amorphous SiO₂ surface with a coverage of 4.1 OH/nm², etch step (*O)3Si(OH) + H2O(g) → (*O)2Si(OH)2 + *OH (H2O breaking the Si-O back bond, with a neighbouring group of the surface as the proton's relay), at the Si that starts bonded to O at 1.59, O at 1.62, O at 1.64 and O at 1.65 Å, whose 1.65 Å bond breaks, 1.45 nm² cell | r2SCAN+rVV10 (remark: one patch of a glass that a learned potential made; one site of one small amorphous model; the surface is metastable, as it has a lower form) | Si-O distance at the transition state (a bond that the reaction forms) 1.78 Å | O-H distance at the transition state (a bond that the reaction forms, shorter of two) 1.06 Å | O-H distance at the transition state (a bond that the reaction forms, longer of two) 1.21 Å | O-H distance at the transition state (a bond that the reaction breaks, shorter of two) 1.25 Å | O-H distance at the transition state (a bond that the reaction breaks, longer of two) 1.42 Å | scissile Si–O bond length in the transition structure 1.92 Å